First-principles data

At the RPBE level, ordered In0.5GaAl0.5O3 in R3, no. 146 shows an electron effective mass of 0.26 m_0.

At the PBE level, cadmium selenate (CdSeO4) in Cmcm, no. 63 (uniaxial strain ε = +1.5% along [100]) shows a mh* (harmonic average over directions) of 1.754 m_0, an E_strain of 0.858 meV atom⁻¹ and a uniaxial stress (tension positive) of 1.228 GPa.